Simulation summary

| compound | symmetry | system | theory | remark | result |
|---|---|---|---|---|---|
| AuPb3 | I-42m, #121 | DFT-r2SCAN optimised crystal structure | PBEsol + Boltzmann transport with a constant mean free path | the same calculation in r2SCAN missed its lab check; a component's sign depends on the scattering that is assumed | ordinary weak-field Hall coefficient at 295 K (negative if electron-like) (field along a) 0.995 ×10⁻¹⁰ m³/C; ordinary weak-field Hall coefficient at 295 K (negative if electron-like) (field along c) 0.068 ×10⁻¹⁰ m³/C; ordinary weak-field Hall coefficient at 295 K (negative if electron-like) (averaged over directions) 0.686 ×10⁻¹⁰ m³/C |
| gaseous Al(N(CH3)2)2(iPr-amd) | - | iPr-amd: N,N'-diisopropylacetamidinate | PBE0-D3(BJ) | - | dipole moment 4.09 D; HOMO energy -5.22 eV; theoretical HOMO-LUMO gap 4.82 eV; zero-point energy 1074.2 kJ/mol; standard entropy at 298 K 669 J/(mol K) |
| O2 on unpassivated, bare Ti(0001) | - | coverage 0.84 per nm², reacted: split into 2 × O (on Ti), 1 O-O bond opened | rev-vdW-DF2 | the same calculation in r2SCAN+rVV10 missed its lab check; the program warned about an electronic state | reactive adsorption energy from the gas (negative if exothermic) -12.03 eV |
| Ru | Fm-3m, #225 | Y_Ru at the ISF on the (111) plane | r2SCAN (VASP) | - | Bader charge of Y (on the site nearest the fault plane) 1.4 e; shortest Y-Ru distance (on the site nearest the fault plane) 2.751 Å; displacement of Y off its site (on the site nearest the fault plane) 0.09 Å; Bader charge of Y (far from the fault) 1.5 e; shortest Y-Ru distance (far from the fault) 2.801 Å; displacement of Y off its site (far from the fault) 0.00 Å |
| tungstenite (WS2) | P6_3/mmc, #194 | C_{S}–H_{i} complex, 2H polytype, at the measured lattice, charge -1, C3v symmetry, local vibrational mode: the 4th highest of 4, 2-fold degenerate | r2SCAN | - | harmonic wavenumber 575 cm-1; harmonic wavenumber (D in place of the defect's H) 524 cm-1; harmonic wavenumber (¹³C in place of ¹²C at the defect's C) 556 cm-1 |
| diamond cubic Si | - | Au_{Si}–F_{i} complex, charge -1, spin 1/2, about Cs symmetry, nucleus: Si with 4 Si at 2.35 to 2.36 Å, 3.79 Å from the atom with the most spin | PBEsol on HSE06 geometries | a mean over unlike nuclei or directions; sensitive to the k-mesh; the isotropic part lacks core polarization | isotropic ²⁹Si hyperfine coupling a -18.9 MHz; axial ²⁹Si hyperfine coupling b (A∥ = a + 2b) -3.39 MHz |
| amorphous multicomponent oxide with In, Ga and Zn cations in a mole ratio of 2:1:1 | - | Ga atom (bonded to 4 O at 1.80 to 1.89 Å), melt-quench model no. 4, without defects | HSE06 on r2SCAN geometries | such values missed their lab check; a learned potential made the glass | quadrupole coupling C_Q of ⁷¹Ga -19.8 MHz |
| gaseous SiMe2F | - | name: fluorodimethylsilicon | ωB97M-V//ωB97X-D3(BJ) | - | Si 3p share of the orbital emptied by vertical ionization 55 %; Si 3s share of the orbital emptied by vertical ionization 16 %; C 2p share of the orbital emptied by vertical ionization 9 %; H 1s share of the orbital emptied by vertical ionization 7 %; F 2p share of the orbital emptied by vertical ionization 6 %; share of the orbital emptied by vertical ionization that lies outside the free atoms' occupied shells 5 % |
| Co | P63/mmc | O trapped at a vacancy, ferromagnetic, O next to 5 Co, including the vacancy's formation, O taken from O2 gas | r2SCAN on rescaled RPBE geometries | not checked against measurements; this functional tends to overestimate metals' moments | solution energy (without zero-point energy) 0.36 eV; solution energy (with zero-point energy from RPBE) 0.39 eV |
| 2H-WS2 (space group P63/mmc) doped with 2.3×10²¹ cm⁻³ vanadium occupying 12.5% of the tungsten sites | - | layered crystal in bulk form, neutral dopant superlattice, r2SCAN+rVV10 cell parameters of the undoped host, SOC excluded | r2SCAN on r2SCAN+rVV10 geometries | not checked against measurements | share of the conduction band edge on V 18 %; spin splitting of the conduction band edge (minority minus majority) 0.012 eV |
| melt-quenched amorphous InGaZnO4 (quench rate 270 K/ps) | - | O atom (neighbours Zn at 1.95 Å (which has 3 O), Zn at 2.07 Å (4 O), In at 2.16 Å (5 O), In at 2.20 Å (5 O); 2.7 Å from the defect) at an O vacancy holding two H (charge 0; as two H on metals; the missing O was bonded to 1 In, 1 Ga and 2 Zn; nearest metals Ga at 1.8 Å, Zn at 2.0 Å, In at 2.2 Å, Zn at 2.3 Å and In at 3.6 Å) | LAK ΔSCF on r2SCAN geometries | not checked against measurements; a learned potential made the glass | core-level O 1s binding-energy shift (relative to its element's mean in the defect-free film) -0.19 eV |
| a-InGaO (In:Ga = 1:1) | - | O atom (neighbours Ga at 1.93 Å (which has 4 O), Ga at 1.98 Å (5 O), In at 2.26 Å (5 O), In at 2.39 Å (4 O); 4.22 Å from the defect) at an O vacancy holding one H (charge 0; as H on metal; the missing O was bonded to 2 In and 1 Ga; nearest metals Ga at 1.8 Å, In at 2.3 Å, In at 2.6 Å, In at 3.7 Å and In at 3.7 Å) | LAK on r2SCAN geometries | not checked against measurements; a learned potential made the glass; it may ionize in a larger cell; this form is never the stable one in HSE06 | isotropic ¹⁷O hyperfine coupling -101 MHz; principal ¹⁷O hyperfine value (smallest in size) -92.0 MHz; principal ¹⁷O hyperfine value (middle in size) -92.0 MHz; principal ¹⁷O hyperfine value (largest in size) -120 MHz |